DFT results

(111)-oriented Pd2Ni6N surface [Fm-3m], 8.4 Å film | PBEsol+DMFT | maximum dynamically screened moment of a d shell in the paramagnetic state 0.494 μB | maximum instantaneous local moment of a d shell 1.074 μB | quasi-particle mass in units of the bare band mass 2.306
D019 Fe3Ga [P63/mmc] | PBEsol+DMFT | maximum dynamically screened moment of a d shell in the paramagnetic state 1.664 μB | maximum instantaneous local moment of a d shell 2.286 μB
Cu2BiO4 [C2/c], Sn incorporated on the Bi sublattice, 1 in 4 | PBEsol+DMFT | maximum dynamically screened moment of a d shell in the paramagnetic state 0.571 μB | maximum instantaneous local moment of a d shell 0.898 μB
BaMnS2O8 [R-3] | PBEsol+DMFT | maximum dynamically screened moment of a d shell in the paramagnetic state 4.877 μB | maximum instantaneous local moment of a d shell 4.889 μB
MnAg3Se4 [I-42m] | PBEsol+DMFT | maximum dynamically screened moment of a d shell in the paramagnetic state 3.137 μB | maximum instantaneous local moment of a d shell 3.447 μB
Fe2NiAl3 [P4/mmm] | PBEsol+DMFT | maximum dynamically screened moment of a d shell in the paramagnetic state 0.465 μB | maximum instantaneous local moment of a d shell 1.674 μB
CaCuO2 [P4/mmm] | PBEsol+DMFT | maximum dynamically screened moment of a d shell in the paramagnetic state 0.220 μB | maximum instantaneous local moment of a d shell 0.789 μB | quasi-particle mass in units of the bare band mass 1.992
NiB [I41/amd], (110) surface, 5.2 Å film | PBEsol+DMFT | maximum dynamically screened moment of a d shell in the paramagnetic state 0.053 μB | maximum instantaneous local moment of a d shell 1.073 μB | quasi-particle mass in units of the bare band mass 1.205